DFT results

Zr₃N (P6₃/mmc) | DFT (r2SCAN) | V/N: 18.2 A^3/atom
Mg₂Li (I4/mmm) | DFT (r2SCAN) | V/N: 20.8 A^3/atom
LiMg4Sb2As (R-3m) | DFT (r2SCAN) | V/N: 23.8 A^3/atom
Al₂Zn₁₀Y (Immm) | r2SCAN+rVV10 | V/N: 15.1 A^3/atom
AgCs₂P₃O₉ (R3) | r2SCAN+rVV10 | V/N: 21.1 A^3/atom
BeYI (P3̄m1) | DFT (PBE) | V/N: 28.5 A^3/atom
Ra₂AsCl (R3̄m) | r2SCAN+rVV10 | V/N: 39.2 A^3/atom
Au₃Ba₂Na (Cmmm) | DFT (r2SCAN) | V/N: 29.1 A^3/atom
VTa₄C₅ (I4/m) | DFT (r2SCAN) | V/N: 10.8 A^3/atom
PaH₂ (Fm3̄m) | DFT (PBEsol) | V/N: 11.9 A^3/atom
Rh₅Zr₃ (Cmcm) | DFT (r2SCAN) | V/N: 16.4 A^3/atom
TaScSr₂O₆ (I4/m) | hybrid DFT (HSE06) | V/N: 13.1 A^3/atom
AgScSe2 (P63mc) | r2SCAN+rVV10 | V/N: 23.5 A^3/atom
bromine nitrate (NO₃Br) (P2₁/m) | r2SCAN+D4 | V/N: 17.6 A^3/atom
calcium bromide chloride (CaBrCl) (Pbca) | r2SCAN+rVV10 | V/N: 26.3 A^3/atom
NbTi₂O₄ (I4/mmm) | DFT (PBEsol) | V/N: 10.1 A^3/atom